{"compound": "bare CoSi2(111) slab whose topmost trilayer is Si–Co–Si", "system": "surface Co atom (bonded to H and 7 Si; 0.5 Å below the adsorbate-free surface's top heavy atom) beside reacted SiH3(NMe2) (split into C2H8NSi (on Co and Si) and H (on Co and Si)), coverage = 0.91/nm2", "method": "PBEsol ΔSCF on r²SCAN+rVV10 geometries", "remark": "its lab check passed, but had no case like this; other products may be lower", "Co 2p3/2 core-level shift with respect to the substrate line [eV]": -0.10}
{"compound": "uncovered (0001) face of cobalt", "system": "surface Co atom (bonded to 9 Co, and to Cl and Mo of the adsorbate; 0.2 Å above the adsorbate-free surface's top heavy atom) beside reacted MoOCl4 (split into Cl2MoO (on Co) and 2 × Cl (on Co)), coverage = 1.19/nm2", "method": "RPBE ΔSCF on r²SCAN+rVV10 geometries", "remark": "its lab check passed, but had no case like this; other products may be lower; about the mean of a spin-split line", "Co 2p3/2 core-level shift with respect to the substrate line [eV]": -0.14}